{"compound": "gas-phase reaction Si(SiMe3)F3 → SiF3 + SiMe3", "method": "a collision-limit estimate on PBE0-D3(BJ)", "remark": "not checked against measurements", "maximum possible log10 k∞ at 200 °C, k∞ in s⁻¹": -19.4, "maximum possible log10 k∞ at 300 °C, k∞ in s⁻¹": -12.7, "maximum possible log10 k∞ at 400 °C, k∞ in s⁻¹": -7.9}
{"compound": "gas-phase reaction [Zn(OMe)2]2 → 2 Zn(OMe)2", "method": "a collision-limit estimate on r2SCAN-D4//PBE0-D3(BJ)", "remark": "not checked against measurements", "maximum possible log10 k∞ at 200 °C, k∞ in s⁻¹": 0.2, "maximum possible log10 k∞ at 300 °C, k∞ in s⁻¹": 3.4, "maximum possible log10 k∞ at 400 °C, k∞ in s⁻¹": 5.6}
{"compound": "the gas-phase reaction CF3I → CF3 + I", "method": "a collision-limit estimate on ωB97M(2)//PBE0-D3(BJ)", "remark": "not checked against measurements", "maximum possible log10 k∞ at 200 °C, k∞ in s⁻¹": -7.6, "maximum possible log10 k∞ at 300 °C, k∞ in s⁻¹": -3.4, "maximum possible log10 k∞ at 400 °C, k∞ in s⁻¹": -0.4}
{"compound": "gas-phase reaction TaCl(OiPr)4 → Ta(OiPr)4 + Cl", "method": "a collision-limit estimate on r2SCAN-D4//PBE0-D3(BJ)", "remark": "not checked against measurements", "maximum possible log10 k∞ at 200 °C, k∞ in s⁻¹": -33.9, "maximum possible log10 k∞ at 300 °C, k∞ in s⁻¹": -25.0, "maximum possible log10 k∞ at 400 °C, k∞ in s⁻¹": -18.8}